First-principles data

HSE06 on r²SCAN geometries run on non-crystalline Ga2O3, Ga atom (bonded to 4 O; 2.43 Å from the defect) at interstitial H (charge -1; as a hydroxyl; nearest metals Ga at 2.4 Å, Ga at 2.6 Å, Ga at 3.0 Å, Ga at 3.4 Å and Ga at 3.4 Å) (remark: such values missed their lab check; a learned potential made the glass; metals trap two of the electrons; includes a lasting rearrangement of the glass) finished: ⁷¹Ga quadrupolar coupling constant C_Q = 16.1 MHz
HSE06 on r²SCAN geometries run on a-In–Ga–Zn–O with cation ratio In:Ga:Zn = 3:2:1, Ga atom (bonded to 4 O; 3.14 Å from the defect) at an O vacancy (charge +2; the missing O was bonded to 1 In, 2 Ga and 1 Zn; nearest metals In at 2.3 Å, Zn at 2.4 Å, Ga at 2.6 Å, Ga at 2.7 Å and Ga at 3.1 Å) (remark: such values missed their lab check; a learned potential made the glass) finished: ⁷¹Ga quadrupolar coupling constant C_Q = 24.4 MHz
r²SCAN with semicore states run on amorphous In-Ga-O with In:Ga = 1:5, Ga atom (bonded to 4 O at 1.81 to 1.90 Å), defect-free, quenched sample 4 (remark: such values missed their lab check; a learned potential made the glass) finished: ⁷¹Ga quadrupolar coupling constant C_Q = 17.9 MHz
r²SCAN with semicore states run on amorphous In-Ga-O with In:Ga = 1:2, Ga atom (bonded to 4 O at 1.83 to 1.88 Å) (the lower in coupling of 2 such), defect-free, quenched sample 3 (remark: such values missed their lab check; a learned potential made the glass) finished: ⁷¹Ga quadrupolar coupling constant C_Q = -12.1 MHz
LAK on r²SCAN geometries run on amorphous Ga-Zn-O with Ga:Zn = 5:1, Ga atom (with a share of the trapped electrons; neighbours O at 1.86, 1.91 and 1.93 Å; nearest metal Ga at 2.54 Å; 3.04 Å from the defect) at interstitial H (charge -1; as a hydroxyl; nearest metals Ga at 2.3 Å, Ga at 2.3 Å, Zn at 3.0 Å, Ga at 3.0 Å and Ga at 3.1 Å) (remark: such values missed their lab check; a learned potential made the glass; the structure isn't a minimum in HSE06; metals trap two of the electrons) finished: ⁷¹Ga quadrupolar coupling constant C_Q = -19.5 MHz, EFG asymmetry parameter η = 0.38
LAK on r²SCAN geometries run on amorphous In-Ga-Zn oxide (In:Ga:Zn = 1:4:1), Ga atom (bonded to 5 O; 2.83 Å from the defect) at an O vacancy holding one H (charge -1; as H on metal; the missing O was bonded to 1 In, 1 Ga and 1 Zn; nearest metals Zn at 2.2 Å, Ga at 2.2 Å, In at 2.5 Å, Ga at 2.8 Å and Zn at 3.1 Å) (remark: such values missed their lab check; a learned potential made the glass; it may ionize in a larger cell; metals trap two of the electrons, and in HSE06 such forms are almost never as stable as charge +1) finished: ⁷¹Ga quadrupolar coupling constant C_Q = -13.6 MHz
LAK on r²SCAN geometries run on a-In–Ga–Zn–O with cation ratio In:Ga:Zn = 1:2:1, Ga atom (bonded to 4 O; 3.28 Å from the defect) at interstitial H (charge -1; as a hydroxyl; nearest metals In at 2.7 Å, In at 2.9 Å, Ga at 3.1 Å, Ga at 3.2 Å and In at 3.2 Å) (remark: such values missed their lab check; a learned potential made the glass; metals trap two of the electrons, and in HSE06 such forms are almost never as stable as charge +1; includes a lasting rearrangement of the glass) finished: ⁷¹Ga quadrupolar coupling constant C_Q = 5.2 MHz
LAK on r²SCAN geometries run on a-In–Ga–Zn–O with cation ratio In:Ga:Zn = 1:3:2, Ga atom (bonded to 4 O; 2.86 Å from the defect) at an O vacancy holding one H (charge +1; as H on metal; the missing O was bonded to 2 Ga and 1 Zn; nearest metals Ga at 1.8 Å, Ga at 1.9 Å, Zn at 2.2 Å, Ga at 2.9 Å and Zn at 3.4 Å) (remark: such values missed their lab check; a learned potential made the glass) finished: ⁷¹Ga quadrupolar coupling constant C_Q = 24.5 MHz